Simulation summary

Cu5Ge (space group R32, No. 155)
functional: PBEsol
N(E) within ~0.4 eV of E_F: 0.275 states/eV per atom

Tl2Fe3S4 (space group C2/m), neutral Fe-on-Tl antisite, 36-atom cell
functional: LDA
N(E) within ~0.4 eV of E_F: 1.055 states/eV per atom
electron spin polarization in an energy window around E_F: -14.68 %
net magnetic moment of the simulation cell (spin only): 32.53 μB
maximum spin magnetic moment on a single atom: 2.843 μB

Fe2P-type Co2P, gold-on-cobalt substitution (4-fold site), 1-in-18 replacement
functional: rMS-RPBEl
N(E) within ~0.4 eV of E_F: 0.562 states/eV per atom
electron spin polarization in an energy window around E_F: -46.26 %
net magnetic moment of the simulation cell (spin only): 7.906 μB
maximum spin magnetic moment on a single atom: 1.138 μB

As4Se3O4 (space group Amm2, No. 38)
functional: PBEsol+D3(BJ)
N(E) within ~0.4 eV of E_F: 0.093 states/eV per atom

CrAg3S4 (space group I-42m), Sb substituting for S, 1 in 16
functional: TM
N(E) within ~0.4 eV of E_F: 0.382 states/eV per atom
electron spin polarization in an energy window around E_F: 46.67 %
net magnetic moment of the simulation cell (spin only): 4.958 μB
maximum spin magnetic moment on a single atom: 1.631 μB

ThIr2Ge2 (space group Cmme), As substituting for Ge (5-fold site), 1 in 12
functional: HSE06
N(E) within ~0.4 eV of E_F: 0.373 states/eV per atom

Cr2NiB2 (space group P4/mbm, No. 127), neutral chromium on the nickel site, 40-atom simulation cell
functional: LDA
N(E) within ~0.4 eV of E_F: 0.739 states/eV per atom

L21 FeCo2Ge, titanium-on-iron substitution, 1-in-8 replacement
functional: r²SCAN+rVV10
N(E) within ~0.4 eV of E_F: 0.245 states/eV per atom
electron spin polarization in an energy window around E_F: 49.70 %
net magnetic moment of the simulation cell (spin only): 44 μB
maximum spin magnetic moment on a single atom: 3.136 μB

TiVRhGa (space group F-43m, No. 216)
functional: PBEsol
remark: doubtful: the moment doesn't fit the electron count, so bands are partly filled on this k-mesh
N(E) within ~0.4 eV of E_F: 0.419 states/eV per atom
electron spin polarization in an energy window around E_F: -56.72 %
maximum spin magnetic moment on a single atom: 2.214 μB

Pd4CuAl3 (space group P4/mmm, No. 123), neutral aluminum vacancy (14-fold site), 32-atom simulation cell
functional: PBEsol
N(E) within ~0.4 eV of E_F: 0.357 states/eV per atom

LaPt2Ag3 (space group P6/mmm, No. 191)
functional: SCAN+rVV10
N(E) within ~0.4 eV of E_F: 0.319 states/eV per atom

LaNi6Si4 (space group P-6m2, No. 187)
functional: HSE06
N(E) within ~0.4 eV of E_F: 0.425 states/eV per atom

AlB2 (space group P6/mmm)
functional: r²SCAN+D3(BJ)
N(E) within ~0.4 eV of E_F: 0.120 states/eV per atom

IrAl6Si2 (space group P31m, No. 157), neutral iridium on the aluminum site (4-fold site), 27-atom simulation cell
functional: LAK
N(E) within ~0.4 eV of E_F: 0.280 states/eV per atom

C14 Laves phase BaMg2, lanthanum-on-barium substitution, 1-in-12 replacement
functional: PBEsol
N(E) within ~0.4 eV of E_F: 0.874 states/eV per atom

Mn3Ga4 (space group R-3m), neutral Mn vacancy (14-fold site), 28-atom cell
functional: HISS
N(E) within ~0.4 eV of E_F: 0.263 states/eV per atom
electron spin polarization in an energy window around E_F: -15.10 %
net magnetic moment of the simulation cell (spin only): 39.72 μB
maximum spin magnetic moment on a single atom: 3.877 μB

Hf2VS4Se2 (space group P-3m1, No. 164), neutral hafnium on the vanadium site, 36-atom simulation cell
functional: HSE06+D3(BJ)
N(E) within ~0.4 eV of E_F: 0.092 states/eV per atom
electron spin polarization in an energy window around E_F: 42.81 %
net magnetic moment of the simulation cell (spin only): 3.567 μB
maximum spin magnetic moment on a single atom: 1.618 μB

Ba4CaAl5Sn (space group P-6m2, No. 187), neutral barium self-interstitial, 33-atom simulation cell
functional: r2SCAN
N(E) within ~0.4 eV of E_F: 0.324 states/eV per atom

Ta2W3TiC6 (space group P4mm, No. 99)
functional: r2SCAN
N(E) within ~0.4 eV of E_F: 0.385 states/eV per atom

TiCoSi (space group P-62m, No. 189), tantalum-on-titanium substitution, 1-in-9 replacement
functional: HSE06
N(E) within ~0.4 eV of E_F: 0.323 states/eV per atom

Ta4Ir5Zn (space group P4/mmm, No. 123), neutral iridium on the tantalum site (site 2 of 2), 40-atom simulation cell
functional: r2SCAN
N(E) within ~0.4 eV of E_F: 0.645 states/eV per atom

Ba2SrAu (space group P4/mmm, No. 123)
functional: HISS
N(E) within ~0.4 eV of E_F: 0.898 states/eV per atom

Au3SnSb2 (space group I4/mmm), Ga substituting for Sn, 1 in 5
functional: r2SCAN
N(E) within ~0.4 eV of E_F: 0.425 states/eV per atom

YCuSi (space group P4/nmm), Pb substituting for Si, 1 in 8
functional: vdW-DF-cx
N(E) within ~0.4 eV of E_F: 0.386 states/eV per atom